First-principles data

Q: What does RPBE on r2SCAN+rVV10 geometries give for a shorted capacitor of polar (Pca21) HfO2 (001) between Zr-ended ZrN(111) electrodes (8 cation planes thick, rock-salt ZrN strained to fit the film, abrupt single-domain model, polarization counted from cubic fluorite) (remark: the same calculation in r2SCAN+rVV10 missed its lab check; the electrode is strained by up to 6.9%; includes any change in the interface's bonding)?
A: The change in electron Schottky barrier height on polarization reversal (P away from minus toward the electrode) is 0.48 eV.

Task: estimate the HSE result for a nearest-neighbor $\mathrm{B_{Si}}$–$\mathrm{P_{Si}}$ pair in beta-Si$_{3}$N$_{4}$ (charge +1, spin 1/2, about C1 symmetry, nucleus: Si with 4 N at 1.72 to 1.77 Å, 3.25 Å from the atom with the most spin) (remark: the isotropic part lacks core polarization).
Answer: ²⁹Si isotropic hyperfine coupling constant 4.97 MHz and axial component b of the ²⁹Si hyperfine tensor (A∥ = a + 2b) -0.47 MHz

Q: What does r²SCAN give for $\mathrm{C_{O}}$ in corundum (Al$_{2}$O$_{3}$) (charge 0, C2 symmetry, local vibrational mode: the only one) (remark: may lie within the host's longitudinal optical band)?
A: The fraction of the mode's kinetic energy localized on the defect's C atom is 0.70, the fractional contribution to the mode's kinetic energy from the larger contributor of 2 aluminum atoms 1.93 Å from the defect's carbon is 0.07, the fraction of the mode's kinetic energy on an Al atom 1.93 Å from the defect's C (smaller fraction of 2 such atoms) is 0.07 and the angle of the mode eigenvector to the crystallographic c axis at the defect's carbon atom is 43 degrees.

Q: What does scalar-relativistic CCSD(T) give for an isolated system of one neutral cadmium atom and one neutral platinum atom (lowest-lying state found, measured from the free-atom dissociation limit) (remark: not checked against measurements)?
A: The interaction energy at a separation of 0.9 Å is 466.5 eV and the interaction energy at a separation of 1 Å is 295.4 eV.

Q: What does r2SCAN+rVV10 give for a shorted SrIrO$_{3}$(001)/BaTiO$_{3}$(001)/SrIrO$_{3}$(001) MFM stack (tetragonal P4mm ferroelectric, SrO electrode termination) (17 cation planes thick, ending in TiO2, cubic perovskite SrIrO3 strained to fit the film, abrupt single-domain model, planes counted from the interface that the polarization points away from) (remark: not checked against measurements)?
A: The out-of-plane polar cation–anion displacement δ$_{z}$ in cation plane 1 is 0.11 Å, the out-of-plane polar cation–anion displacement δ$_{z}$ in cation plane 2 is 0.09 Å, the out-of-plane polar cation–anion displacement δ$_{z}$ in cation plane 3 is 0.10 Å, the out-of-plane polar cation–anion displacement δ$_{z}$ in cation plane 4 is 0.09 Å, the out-of-plane polar cation–anion displacement δ$_{z}$ in cation plane 5 is 0.10 Å and the out-of-plane polar cation–anion displacement δ$_{z}$ in cation plane 6 is 0.08 Å.

Task: estimate the HSE result for an O vacancy (charge +1; the missing O was bonded to 2 Ga and 1 Zn; nearest metals Ga at 1.6 Å, Zn at 1.8 Å, Ga at 2.0 Å, Ga at 3.3 Å and Ga at 3.4 Å) in a-In–Ga–Zn–O with cation ratio In:Ga:Zn = 1:1:4 (remark: not checked against measurements; a learned potential made the glass; it may ionize in a larger cell).
Answer: relative energy referenced to the average of the two adjacent charge states (if positive, not stable at any Fermi level) 0.92 eV

Q: What does r2SCAN+rVV10 give for an inhibitor layer of hexafluoroacetylacetone (enol) (bound by Hhfac → C5HO2F6* + ½ H2) on bare Mo(110) (1.54 nm² cell) (remark: this method missed its lab check on layers' densities and losses)?
A: The saturation coverage θ$_{sat}$ (filled until no sites remain or further molecules gain over 2.0 eV less than the first) is 2.6 molecules per nm².

Task: estimate the r2SCAN+rVV10 result for an anatase TiO$_{2}$ supercell of 16 formula units with 1 Ta substituting for Ti and 1 N for O (lowest in energy of the configurations tested, no applied stress, space group Pm) (remark: not checked against measurements).
Answer: ⟨Ti–X⟩ bond length 1.948 Å, Ti-site ECoN 5.9, ⟨Ta–X⟩ bond length 1.981 Å and Ta-site ECoN 5.9

Q: What does LDA give for wurtzite ZnO with Ca on 8.33% of the cation sites ((0001) film at 0% biaxial strain, one quasi-random Zn44Ca4O48 cell) (remark: the same calculation in HSE06 missed its lab check)?
A: The theoretical E$_{g}$ (counting any defect levels) is 1.06 eV.

Task: estimate the HSE result for $\mathrm{Ta_{i}}$ in Si (charge 0, spin 1/2, about C3v symmetry, nucleus: Si with 4 Si at 2.32 to 2.40 Å and 1 Ta at 2.52 Å, 2.52 Å from the atom with the most spin) (remark: sensitive to the k-mesh).
Answer: N↑ − N↓ in the atom's Voronoi cell 0.018 electrons, l = 0 projected spin population in the atom's PAW sphere -0.003 electrons, l = 1 component of the spin population in the atom's PAW sphere -0.013 electrons and d-projected spin magnetization within the atom's PAW sphere 0.014 electrons

Task: estimate the DD-RSH-CAM result for Fe on Ge's site in cristobalite-like GeSe2 [I-42d] (remark: this method missed its lab check on levels).
Answer: emission FWHM at 300 K for hole capture in charge state -2 0.28 eV

Task: estimate the transition-state theory on ωB97M-V//r2SCAN+rVV10 result for the reaction O-H* + MoO2Cl2 → O-MoOCl2(OH)* on amorphous WO$_{3}$ with an OH density of 4.1 nm⁻², as a model of native W oxide (in-plane cell area 1.46 nm², pressure of the gas 10 Pa) (remark: r2SCAN+rVV10 missed its lab check on sticking probabilities; one patch of a glass that a learned potential made; with estimated vibrations).
Answer: base-10 logarithm of the unimolecular rate constant from the adsorbed state in s⁻¹ at 250 °C 7.6

Task: estimate the LAK on r2SCAN geometries result for an O atom (bonded to 4 In; 2.48 Å from the defect) at an O vacancy (charge +2; the missing O was bonded to 4 In; nearest metals In at 1.8 Å, In at 2.2 Å, In at 2.2 Å, In at 2.8 Å and In at 3.6 Å) in a-In–Ga–Zn–O with cation ratio In:Ga:Zn = 5:1:6 (remark: such values missed their lab check; a learned potential made the glass; includes a lasting rearrangement of the glass).
Answer: C_Q(¹⁷O) 2.79 MHz

Q: What does RPBE + dilute-defect thermodynamics give for $\mathrm{Ni_{Al}}$ in Ni$_{5}$Al$_{3}$ [Cmmm] (site of multiplicity 4 and symmetry m2m, with the a axis shorter than b) (remark: not checked against measurements)?
A: The E$_{f}$^eff (300 °C, stoichiometric) is 0.92 eV, the E$_{f}$^eff (300 °C, 0.2 at.% excess Al) is 1.34 eV and the E$_{f}$^eff (300 °C, 0.2 at.% excess Ni) is 0.51 eV.

Q: What does optB88-vdW//r2SCAN+rVV10 give for the reaction BuCCH → C6H9* + H* (by C-H scission; BuCCH = 1-hexyne) on pristine Ru(0001) (supercell area of 1.01 nm²) (remark: r2SCAN+rVV10 missed its lab check on barriers)?
A: The energy barrier with respect to the adsorbed state is 0.69 eV and the TS energy relative to separated reactants is -2.50 eV.

Q: What does PBEsol (partly with r2SCAN force constants) + T-matrix and Boltzmann transport give for F on P's site in zinc-blende InP [F-43m] (neutral, F relaxed off the site, like an interstitial beside a vacancy, 1e20 defects/cm³) (remark: the same calculation in r2SCAN missed its lab check; rough, as an atom is too loosely held to be harmonic)?
A: The mode-averaged phonon scattering rate at 0.5 THz due solely to defect-induced mass disorder is 0.00064 ns⁻¹, the mode-averaged phonon scattering rate at 1 THz due solely to defect-induced mass disorder is 0.013 ns⁻¹, the mode-averaged phonon scattering rate at 1.5 THz due solely to defect-induced mass disorder is 0.14 ns⁻¹, the mode-averaged phonon scattering rate at 2 THz due solely to defect-induced mass disorder is 0.53 ns⁻¹ and the mode-averaged phonon scattering rate at 3 THz due solely to defect-induced mass disorder is 0.071 ns⁻¹.